Crystal	System	Theory	Transition-state interatomic distance of the H–Ge bond made in the reaction [Å]	TS bond length of the Si–H bond that is cleaved [Å]	Lower bound on the TS imaginary frequency [cm^-1]
otherwise clean Ge(001)-2×1 under −3.0% in-plane strain	reaction SiH2* → SiH* + H* (decomposition of an adsorbed fragment; the group's H moves to a surface Ge atom that is bonded to its site) bridging neighbouring atoms of two dimers in one row (Ge and Ge), cell cross-section 2.41 nm² parallel to the surface	r2SCAN+rVV10	1.68	2.04	553